With r²SCAN+D3(BJ)-ATM, we obtain for tetragonal TiMo₃ (P4/mmm) a basal-plane ρλ of 6.489 10⁻¹⁶ Ω m², a c-axis resistivity scaling figure of merit (ρ_0λ) of 6.149 10⁻¹⁶ Ω m² and an energy relative to the Immm phase of 41.43 meV atom⁻¹. With GGA-PBEsol, we obtain for tetragonal AlNiP (I4/mmm) an E_f of -0.45 eV per atom. With r²SCAN+D3(BJ), we obtain for cubic CSe₂ (Pa-3) a calculated band gap E_g of 2.67 eV. Calculations on cubic TaW₂Mo (F-43m) with GGA-PBEsol yield an elastic stiffness constant C44 of 113.7 GPa, a Poisson's ratio from the Hill-averaged bulk and shear moduli of 0.306, an aggregate compressional wave velocity V_P of 5.229 km/s, a transverse sound velocity v_t of the polycrystalline aggregate of 2.766 km/s and a Debye temperature from elastic constants of 365.3 K. With HSE06+D3(BJ), we obtain for Ga3Al3TeSe2S3 (P31m) (+2% biaxial strain in the (0001) plane) a volume of 23.8 A^3/atom. With HSE, we obtain for monoclinic MgBiS₂I (C2/m) an E_f of -0.89 eV per atom. With PET-OMat-S (machine-learned potential), we obtain for trigonal InB₅P₄As₂ (P3m1) (remark: doubtful: the cell is unstable against strain in DFT) a bulk modulus of 83 GPa. Calculations on triclinic NbTe₂Br₂ (P-1) with SevenNet-l3i5+D3(BJ) (machine-learned potential) (remark: doubtful: it relaxed to a cell whose proportions differ from the given one's by over 8%) yield a polycrystalline shear modulus in the Voigt-Reuss-Hill approximation of 13.70 GPa, a Hill-averaged Young's modulus of 35.31 GPa and a Poisson's ratio from the Hill-averaged bulk and shear moduli of 0.289. With BEEF-vdW, we obtain for tetragonal Pt₂AuHg₃ (P4/mmm) (pressurized to 3 GPa) (remark: without LO-TO splitting) a highest optical phonon frequency at Γ of 135 cm-1. With GGA-PBEsol, we obtain for V3Co2Ir (C2/m) a min. optical phonon freq. at Γ (imag. as negative) of 111.6 cm-1. With r²SCAN, we obtain for HfZrRu2Sb2 (P-4m2) (+2.4% uniaxial strain along [110]) a volume of 21.0 A^3/atom. With GGA-PBEsol, we obtain for BePb3S4 (C2/m) a density ρ of 6.371 g/cm3, an average nearest-neighbor distance of 2.412 Å, an a of 15.06 Å, a unit-cell edge length b of 4.194 Å, a lattice parameter c of 6.410 Å and a conventional unit cell angle β of 102.3 degrees. With PET-OMat-S (machine-learned potential), we obtain for rhombohedral ordered In₀.₆Ga₀.₄P (R3m) a volume of 24.2 A^3/atom. Calculations on TaSi2C3 (P3m1) (+2% uniaxial strain along [0001], other dimensions held) with r²SCAN yield a min. optical phonon freq. at Γ (imag. as negative) of 99.29 cm-1. Calculations on monoclinic ordered HgS₀.₇₅Se₀.₂₅ (Cm) with HISS yield a calculated band gap E_g of 0.57 eV. Calculations on tetragonal La₄Rh₄PbSi₃ (I4mm) with OFR2 (remark: doubtful: it includes the strain energy of another functional's geometry) yield an E_f of -0.83 eV per atom. Calculations on monoclinic Hf₂ZrTi₃N₆ (C2/m) (pressurized to 9 GPa) with HSEsol+SOC yield a volume of 10.0 A^3/atom. Calculations on hexagonal ZnMoN₂ (P6₃/mmc) (ε_biax = +0.75% in the (10-10) plane) with HSE yield a min. optical phonon freq. at Γ (imag. as negative) of 70.59 cm-1. Calculations on tetragonal ThSiSe (I4/mmm) (strained +3% in shear between [110] and [001]) with HSE yield an electronic density of states near the Fermi level (within about 0.2 eV) of 0.074 states/eV per atom, an E_strained − E_unstrained of 4.132 meV atom⁻¹ and a τ of 1.893 GPa. Calculations on CaRhCu4 (F-43m) with PET-MAD-S 1.6 (machine-learned potential) yield an E_f of -0.11 eV per atom. With PBEsol+SOC, we obtain for rhombohedral Zr₂VTa (R-3m) (remark: not the ground state) a calculated band gap E_g of 0.00 eV. Calculations on Cd3Zn2Te5 (I-4m2) with GGA-PBEsol yield an elastic stiffness constant C13 of 37.38 GPa, an elastic stiffness constant C33 of 59.42 GPa, an elastic stiffness constant C44 of 23.10 GPa, a Poisson's ratio from the Hill-averaged bulk and shear moduli of 0.329, an aggregate compressional wave velocity V_P of 3.402 km/s and a transverse sound velocity v_t of the polycrystalline aggregate of 1.717 km/s. Calculations on triclinic PbBiVO₅ (P-1) (ε_[001] = -0.5%, uniaxial) with GGA-PBEsol yield a min. optical phonon freq. at Γ (imag. as negative) of 42.98 cm-1, an orientationally averaged electronic relative permittivity ε_r,∞ of 5.368 and a direction-averaged n(0) of 2.317. Calculations on monoclinic VTa₂Nb₂ (C2/m) with r²SCAN+SOC yield an electronic density of states near the Fermi level (within about 0.2 eV) of 1.433 states/eV per atom.